Simulation summary

Task: estimate the r²SCAN result for Tl-doped SiGe (F-43m, 7.3×10²⁰ cm⁻³, 3.12% of Si sites substituted) (atomically ordered alloy, neutral dopants on a regular lattice, r2SCAN cell of the dopant-free crystal) (remark: not checked against measurements).
Answer: mean linear lattice strain if the cell were freed 0.334 %, linear lattice strain per dopant density 4.57 Å³ and computed change in the band gap from the dopants' lattice strain alone 0.015 eV

Q: What does r²SCAN give for Ga-doped 3C-SiC (F-43m, 4.5×10²⁰ cm⁻³, 0.926% of C sites substituted) (periodic neutral impurities, r2SCAN lattice of the undoped host) (remark: not checked against measurements)?
A: The mean linear lattice strain if the cell were freed is 0.249 %, the linear lattice strain per dopant density is 5.56 Å³ and the computed change in the band gap from the dopants' lattice strain alone is 0.005 eV.

Q: What does r²SCAN give for tin-doped P6₃mc GaN with 1.39% substitution on the gallium sublattice (6.1×10²⁰ dopant atoms/cm³) (periodic neutral impurities, r2SCAN lattice of the undoped host) (remark: not checked against measurements)?
A: The mean linear lattice strain if the cell were freed is 0.236 %, the lattice strain along c if the cell were freed is 0.285 %, the lattice strain perpendicular to c if the cell were freed is 0.211 %, the linear lattice strain per dopant density is 3.86 Å³ and the computed change in the band gap from the dopants' lattice strain alone is -0.050 eV.

Task: estimate the r²SCAN result for Nb-doped SnO2 (P42/mnm, 2.08% of Sn sites substituted, 5.7×10²⁰ cm⁻³) (periodic neutral impurities, r2SCAN lattice of the undoped host) (remark: not checked against measurements).
Answer: mean linear lattice strain if the cell were freed 0.104 %, lattice strain along c if the cell were freed 0.099 %, lattice strain perpendicular to c if the cell were freed 0.107 %, linear lattice strain per dopant density 1.81 Å³ and computed change in the band gap from the dopants' lattice strain alone -0.036 eV

Task: estimate the r²SCAN result for β-Ga2O3 (C2/m) with Mo on 4.17% of the Ga sites (1.6×10²¹ cm⁻³) (periodic array of neutral dopants, site beside 6 O, at the undoped r2SCAN lattice) (remark: not checked against measurements).
Answer: mean linear lattice strain if the cell were freed 0.383 %, lattice strain along a if the cell were freed 0.425 %, lattice strain along b if the cell were freed 0.499 %, lattice strain normal to a and b if the cell were freed 0.224 %, linear lattice strain per dopant density 2.42 Å³ and computed change in the band gap from the dopants' lattice strain alone -0.089 eV

Q: What does r²SCAN give for SiGe (F-43m) with Tl on 1.56% of the Ge sites (3.7×10²⁰ cm⁻³) (ordered alloy, periodic array of neutral dopants, at the undoped r2SCAN lattice) (remark: not checked against measurements)?
A: The mean linear lattice strain if the cell were freed is 0.142 %, the linear lattice strain per dopant density is 3.87 Å³ and the computed change in the band gap from the dopants' lattice strain alone is 0.007 eV.

Q: What does r²SCAN give for SiGe (space group F-43m) doped with B to 1.5×10²¹ cm⁻³ (6.25% substitution of Ge) (atomically ordered alloy, neutral dopants on a regular lattice, r2SCAN cell of the dopant-free crystal) (remark: not checked against measurements)?
A: The mean linear lattice strain if the cell were freed is -1.042 %, the linear lattice strain per dopant density is -7.11 Å³ and the computed change in the band gap from the dopants' lattice strain alone is -0.048 eV.

Q: What does r²SCAN give for the R3m phase of InGaZnO4 with titanium impurities occupying 6.25% of the zinc lattice sites (7.7×10²⁰ per cm³) (crystal with layered Ga/Zn ordering, ordered array of neutral dopants, undoped r2SCAN cell) (remark: not checked against measurements)?
A: The mean linear lattice strain if the cell were freed is 0.260 %, the lattice strain along c if the cell were freed is 0.341 %, the lattice strain perpendicular to c if the cell were freed is 0.220 %, the linear lattice strain per dopant density is 3.39 Å³ and the computed change in the band gap from the dopants' lattice strain alone is -0.032 eV.

Q: What does r²SCAN give for SiGe (F-43m) with B on 0.926% of the Ge sites (2.2×10²⁰ cm⁻³) (ordered alloy, periodic array of neutral dopants, at the undoped r2SCAN lattice) (remark: not checked against measurements)?
A: The mean linear lattice strain if the cell were freed is -0.159 %, the linear lattice strain per dopant density is -7.34 Å³ and the computed change in the band gap from the dopants' lattice strain alone is -0.007 eV.

Task: estimate the r²SCAN result for InAs (space group F-43m) doped with C to 1.1×10²¹ cm⁻³ (6.25% substitution of As) (ordered array of charge-neutral dopants, undoped lattice constants from r2SCAN+rVV10) (remark: not checked against measurements).
Answer: mean linear lattice strain if the cell were freed -1.072 %, linear lattice strain per dopant density -9.65 Å³ and computed change in the band gap from the dopants' lattice strain alone 0.177 eV

Task: estimate the r2SCAN+rVV10 result for Se-site-doped 2H-WSe2 (P63/mmc) with an atomic ratio As/(Se + As) of 1.56% (5.0×10²⁰ cm⁻³) (bulk layered solid, periodic dopant array in the neutral charge state, lattice constrained to that of the undoped solid (r2SCAN+rVV10)) (remark: not checked against measurements; rough, as the carriers share unlike valleys).
Answer: mean linear lattice strain if the cell were freed -0.106 %, lattice strain along c if the cell were freed -0.556 %, lattice strain perpendicular to c if the cell were freed 0.119 %, linear lattice strain per dopant density -2.11 Å³ and computed change in the band gap from the dopants' lattice strain alone -0.028 eV

Q: What does r²SCAN give for the P63mc phase of ZnO incorporating 2.6×10²¹ S atoms per cm³ in place of 6.25% of its O atoms (periodic neutral impurities, r2SCAN lattice of the undoped host) (remark: not checked against measurements)?
A: The mean linear lattice strain if the cell were freed is 1.090 %, the lattice strain along c if the cell were freed is 1.250 %, the lattice strain perpendicular to c if the cell were freed is 1.010 %, the linear lattice strain per dopant density is 4.12 Å³ and the computed change in the band gap from the dopants' lattice strain alone is -0.052 eV.

Q: What does r²SCAN give for diamond (Fd-3m) with N on 1.56% of the C sites (2.8×10²¹ cm⁻³) (periodic array of neutral dopants, at the undoped r2SCAN lattice, site symmetry 3m)?
A: The mean linear lattice strain if the cell were freed is 0.149 % and the linear lattice strain per dopant density is 0.54 Å³.

Task: estimate the r2SCAN+rVV10 result for 2H-MoS2 (P63/mmc) with Ta on 2% of the Mo sites (3.7×10²⁰ cm⁻³) (bulk layered crystal, periodic array of neutral dopants, at the undoped r2SCAN+rVV10 lattice) (remark: not checked against measurements).
Answer: mean linear lattice strain if the cell were freed -0.044 %, lattice strain along c if the cell were freed -0.461 %, lattice strain perpendicular to c if the cell were freed 0.165 %, linear lattice strain per dopant density -1.18 Å³ and computed change in the band gap from the dopants' lattice strain alone -0.028 eV

Q: What does r²SCAN give for Ge (Fd-3m) with Bi on 0.781% of the Ge sites (3.4×10²⁰ cm⁻³) (periodic array of neutral dopants, at the undoped r2SCAN lattice) (remark: rough, as the carriers share unlike valleys)?
A: The mean linear lattice strain if the cell were freed is 0.273 % and the linear lattice strain per dopant density is 7.99 Å³.

Task: estimate the r²SCAN result for Tl-substituted InGaZnO4 (R3m, 25% of the In sublattice, 3.1×10²¹ cm⁻³) (crystal with layered Ga/Zn ordering, ordered array of neutral dopants, undoped r2SCAN cell) (remark: not checked against measurements).
Answer: mean linear lattice strain if the cell were freed 0.394 %, lattice strain along c if the cell were freed 0.149 %, lattice strain perpendicular to c if the cell were freed 0.516 %, linear lattice strain per dopant density 1.28 Å³ and computed change in the band gap from the dopants' lattice strain alone -0.039 eV

Task: estimate the r2SCAN+rVV10 result for W-site-doped 2H-WS2 (P63/mmc) with an atomic ratio Nb/(W + Nb) of 4.17% (7.7×10²⁰ cm⁻³) (bulk layered solid, periodic dopant array in the neutral charge state, lattice constrained to that of the undoped solid (r2SCAN+rVV10)) (remark: not checked against measurements).
Answer: mean linear lattice strain if the cell were freed -0.063 %, lattice strain along c if the cell were freed -0.831 %, lattice strain perpendicular to c if the cell were freed 0.321 %, linear lattice strain per dopant density -0.82 Å³ and computed change in the band gap from the dopants' lattice strain alone -0.047 eV

Task: estimate the r2SCAN+rVV10 result for hexagonal MoSe2 (2H, P63/mmc) with 12.5% V occupancy of the Mo site (2.0×10²¹ V atoms/cm³) (bulk layered solid, periodic dopant array in the neutral charge state, lattice constrained to that of the undoped solid (r2SCAN+rVV10)) (remark: not checked against measurements; rough, as the carriers share unlike valleys).
Answer: mean linear lattice strain if the cell were freed -0.223 %, lattice strain along c if the cell were freed -1.072 %, lattice strain perpendicular to c if the cell were freed 0.202 %, linear lattice strain per dopant density -1.10 Å³ and computed change in the band gap from the dopants' lattice strain alone -0.057 eV

Q: What does r²SCAN give for β-Ga2O3 (C2/m) with W on 4.17% of the Ga sites (1.6×10²¹ cm⁻³) (periodic array of neutral dopants, site beside 6 O, at the undoped r2SCAN lattice, site symmetry m) (remark: not checked against measurements)?
A: The mean linear lattice strain if the cell were freed is 0.455 %, the lattice strain along a if the cell were freed is 0.466 %, the lattice strain along b if the cell were freed is 0.616 %, the lattice strain normal to a and b if the cell were freed is 0.285 %, the linear lattice strain per dopant density is 2.87 Å³ and the computed change in the band gap from the dopants' lattice strain alone is -0.106 eV.

Task: estimate the r²SCAN result for Te-doped InAs (F-43m, 6.6×10²⁰ cm⁻³, 3.7% of As sites substituted) (ordered array of charge-neutral dopants, undoped lattice constants from r2SCAN+rVV10) (remark: not checked against measurements; rough, as the carriers share unlike valleys).
Answer: mean linear lattice strain if the cell were freed 0.511 %, linear lattice strain per dopant density 7.76 Å³ and computed change in the band gap from the dopants' lattice strain alone -0.084 eV

Q: What does r²SCAN give for 4H-SiC (P63mc) with N on 2.78% of the Si sites (1.3×10²¹ cm⁻³) (periodic array of neutral dopants, site beside 4 C (quasi-cubic), at the undoped r2SCAN lattice, site symmetry m) (remark: not checked against measurements; another form is close in energy, and other methods may prefer it)?
A: The mean linear lattice strain if the cell were freed is -0.241 %, the lattice strain along c if the cell were freed is -0.450 %, the lattice strain perpendicular to c if the cell were freed is -0.136 %, the linear lattice strain per dopant density is -1.79 Å³ and the computed change in the band gap from the dopants' lattice strain alone is 0.016 eV.

Q: What does r²SCAN give for silicon-doped P6₃mc ZnO with 1.39% substitution on the zinc sublattice (5.9×10²⁰ dopant atoms/cm³) (periodic neutral impurities, r2SCAN lattice of the undoped host) (remark: not checked against measurements)?
A: The mean linear lattice strain if the cell were freed is 0.063 %, the lattice strain along c if the cell were freed is 0.153 %, the lattice strain perpendicular to c if the cell were freed is 0.018 %, the linear lattice strain per dopant density is 1.08 Å³ and the computed change in the band gap from the dopants' lattice strain alone is -0.004 eV.

Task: estimate the r²SCAN result for 3C-SiC (F-43m) with Ge on 0.926% of the Si sites (4.5×10²⁰ cm⁻³) (periodic array of neutral dopants, at the undoped r2SCAN lattice) (remark: not checked against measurements).
Answer: mean linear lattice strain if the cell were freed 0.046 %, linear lattice strain per dopant density 1.02 Å³ and computed change in the band gap from the dopants' lattice strain alone 0.001 eV

Task: estimate the r²SCAN result for indium-doped P6₃mc ZnO with 2.08% substitution on the zinc sublattice (8.8×10²⁰ dopant atoms/cm³) (periodic neutral impurities, r2SCAN lattice of the undoped host) (remark: not checked against measurements).
Answer: mean linear lattice strain if the cell were freed 0.289 %, lattice strain along c if the cell were freed 0.334 %, lattice strain perpendicular to c if the cell were freed 0.267 %, linear lattice strain per dopant density 3.28 Å³ and computed change in the band gap from the dopants' lattice strain alone -0.014 eV